Within MACE-MPA-0 (machine-learned potential), the V_Ga (q = 0) defect in GaTaO4 (Pnc2, No. 30) (24-atom simulation cell, with respect to the elemental phases) is found to have a ΔEf of 8.96 eV.

Within HSE06 hybrid DFT, the V_Sc (q = 0) defect in AlB2-type ScZn2 (scandium-rich, 36 atoms/cell) (remark: doubtful: it includes the strain energy of another functional's geometry) is found to have a ΔEf of 2.72 eV.

A neutral Ag vacancy in Ba2AgZn4Ge3 (P-4m2) (40-atom cell, from the pure elements) was studied in DFT (PBEsol), where its ΔEf equals 0.29 eV.

Within DFT-LDA, a neutral Ca vacancy (8-fold site) in Ca3MgAg2 (P4/mmm) (24-atom cell, from the pure elements) (remark: doubtful: it includes the strain energy of another functional's geometry) is found to have a ΔEf of 1.94 eV.

The V_Ga (q = 0) defect in TiAu2Ga (P4/mmm, No. 123) (32-atom simulation cell, with respect to the elemental phases) was studied in r2SCAN meta-GGA (remark: doubtful: it includes the strain energy of another functional's geometry), where its ΔEf equals -0.34 eV.

The Cr_As (q = 0) defect (next to 3 Cr and 6 Ti) in TiCrAs (P-62m, No. 189) (27-atom simulation cell, with respect to the elemental phases) was studied in SevenNet-l3i5 (machine-learned potential), where its ΔEf equals 2.16 eV.

Within DFT (PBEsol), a neutral Ta-on-Mo antisite (site 1 of 5) in Ta3Mo5 (R3m) (32-atom cell, Ta-rich) is found to have a ΔEf of -0.54 eV.

Within DFT-LDA, a neutral S-on-Hf antisite in YAgHfS4 (Imma) (28-atom cell, from the pure elements) (remark: doubtful: it includes the strain energy of another functional's geometry) is found to have a ΔEf of 6.68 eV.

The Cu_i (q = 0) defect in Si4CGe3 (C2, No. 5) (64-atom simulation cell, with respect to the elemental phases) was studied in DFT (PBEsol) (remark: doubtful), where its ΔEf equals 1.26 eV.

A neutral N interstitial in CaCu4In (F-43m) (24-atom cell, from the pure elements) was studied in DFT-LDA (remark: doubtful: it includes the strain energy of another functional's geometry), where its ΔEf equals 0.24 eV.

A neutral Si-on-Zn antisite in LaZnAl2Si (I4mm) (25-atom cell, from the pure elements) was studied in r2SCAN meta-GGA, where its ΔEf equals 0.25 eV.

A neutral Cu-on-Se antisite (3-fold site) in SrLaCuSe3 (P-1) (36-atom cell, from the pure elements) was studied in PBEsol+D3 (remark: doubtful: it includes the strain energy of another functional's geometry), where its ΔEf equals 4.27 eV.